Computed values

| compound | symmetry | system | method | remark | total spin magnetic moment of the cell [μ_B] | largest atomic spin magnetic moment [μ_B] |
|---|---|---|---|---|---|---|
| β-HfMo<sub>2</sub>O<sub>8</sub> | No. 15 | Ta atom occupying a Hf lattice site, 1 out of 4 | GGA-PBEsol | doubtful: the moment doesn't fit the electron count, so bands are partly filled on this k-mesh | 0.618 | 0.060 |